Crystal; System; Functional; Remark; O-O bond length in the molecule [Å]; Maximal single-atom displacement in the host sheet [Å]; Total magnetic moment μ_tot (spin contribution) [Bohr magnetons]
isolated O2 molecule on free-standing graphene with a di-vacancy rimmed by 4 substitutional N atoms; in its physisorption well; r2SCAN+rVV10; the molecule can also react with the sheet; 1.223; 0.02; 2